{"compound": "BaNi2Al9", "space_group": "P6/mmm", "method": "r²SCAN", "elastic stiffness C11 [GPa]": 149, "elastic stiffness C12 [GPa]": 67.9, "elastic stiffness C13 [GPa]": 42.5, "elastic stiffness C33 [GPa]": 169, "elastic stiffness C44 [GPa]": 62.5}
{"compound": "Ba2MgZn3Ga4", "space_group": "P-4m2", "method": "r²SCAN", "elastic stiffness C11 [GPa]": 93.4, "elastic stiffness C12 [GPa]": 18.8, "elastic stiffness C13 [GPa]": 34.7, "elastic stiffness C33 [GPa]": 79.5, "elastic stiffness C44 [GPa]": 42.0, "elastic stiffness C66 [GPa]": 26.7}
{"compound": "LaGaOS2", "space_group": "Pbcm", "method": "r²SCAN", "elastic stiffness C44 [GPa]": 49.2, "elastic stiffness C55 [GPa]": 19.2, "elastic stiffness C66 [GPa]": 48.6}
{"compound": "AgBSe2", "space_group": "C2/c", "method": "r²SCAN", "elastic stiffness C44 [GPa]": 17.5, "elastic stiffness C55 [GPa]": 46.9, "elastic stiffness C66 [GPa]": 15.5, "elastic stiffness C15 [GPa]": -8.1, "elastic stiffness C25 [GPa]": 4.7, "elastic stiffness C35 [GPa]": -25.7}
{"compound": "Ti4PdC2", "space_group": "Cmcm", "method": "r²SCAN", "elastic stiffness C11 [GPa]": 348, "elastic stiffness C12 [GPa]": 144, "elastic stiffness C13 [GPa]": 102, "elastic stiffness C22 [GPa]": 309, "elastic stiffness C23 [GPa]": 134, "elastic stiffness C33 [GPa]": 314}
{"compound": "La3AlO6", "space_group": "Cmc21", "method": "r²SCAN", "elastic stiffness C44 [GPa]": 51.3, "elastic stiffness C55 [GPa]": 44.9, "elastic stiffness C66 [GPa]": 34.9}
{"compound": "Ca4IrAu", "space_group": "C2/c", "method": "r²SCAN", "elastic stiffness C44 [GPa]": 16.0, "elastic stiffness C55 [GPa]": 15.3, "elastic stiffness C66 [GPa]": 3.7, "elastic stiffness C15 [GPa]": 6.4, "elastic stiffness C25 [GPa]": 1.0, "elastic stiffness C35 [GPa]": 0.3}
{"compound": "Y5AgSe8", "space_group": "F-43m", "method": "r²SCAN+rVV10", "elastic stiffness C11 [GPa]": 68.7, "elastic stiffness C12 [GPa]": 52.0, "elastic stiffness C44 [GPa]": 19.6}
{"compound": "Lu2Ni2Al", "space_group": "Immm", "method": "r²SCAN", "elastic stiffness C11 [GPa]": 178, "elastic stiffness C12 [GPa]": 74.7, "elastic stiffness C13 [GPa]": 88.8, "elastic stiffness C22 [GPa]": 192, "elastic stiffness C23 [GPa]": 58.8, "elastic stiffness C33 [GPa]": 155}
{"compound": "Au5SnSi", "space_group": "P4/mmm", "method": "r²SCAN", "elastic stiffness C11 [GPa]": 148, "elastic stiffness C12 [GPa]": 102, "elastic stiffness C13 [GPa]": 103, "elastic stiffness C33 [GPa]": 147, "elastic stiffness C44 [GPa]": 11.1, "elastic stiffness C66 [GPa]": 15.9}
{"compound": "Ba2Ir2Ga2B", "space_group": "C2/m", "method": "r²SCAN", "elastic stiffness C11 [GPa]": 99.3, "elastic stiffness C12 [GPa]": 22.9, "elastic stiffness C13 [GPa]": 27.8, "elastic stiffness C22 [GPa]": 117, "elastic stiffness C23 [GPa]": 35.6, "elastic stiffness C33 [GPa]": 54.8}
{"compound": "BiNbO4", "space_group": "P-1", "method": "r²SCAN", "elastic stiffness C24 [GPa]": 6.7, "elastic stiffness C25 [GPa]": 1.3, "elastic stiffness C26 [GPa]": 1.2, "elastic stiffness C34 [GPa]": 0.7, "elastic stiffness C35 [GPa]": -2.9, "elastic stiffness C36 [GPa]": -7.8}
{"compound": "Pb2SmAl3O8", "space_group": "Pn-3m", "method": "r²SCAN", "elastic stiffness C11 [GPa]": 152, "elastic stiffness C12 [GPa]": 85.9, "elastic stiffness C44 [GPa]": 67.7}
{"compound": "SrPd2P4", "space_group": "Fddd", "method": "r²SCAN", "elastic stiffness C44 [GPa]": 36.4, "elastic stiffness C55 [GPa]": 54.4, "elastic stiffness C66 [GPa]": 30.0}
{"compound": "RbPt2Se3", "space_group": "R-3m", "method": "r²SCAN+rVV10", "elastic stiffness C11 [GPa]": 85.5, "elastic stiffness C12 [GPa]": 30.7, "elastic stiffness C13 [GPa]": 18.4, "elastic stiffness C33 [GPa]": 33.7, "elastic stiffness C44 [GPa]": 10.7, "elastic stiffness C14 [GPa]": -2.4}
{"compound": "MgHf5N6", "space_group": "C2/m", "method": "r²SCAN", "elastic stiffness C11 [GPa]": 496, "elastic stiffness C12 [GPa]": 132, "elastic stiffness C13 [GPa]": 152, "elastic stiffness C22 [GPa]": 499, "elastic stiffness C23 [GPa]": 156, "elastic stiffness C33 [GPa]": 469}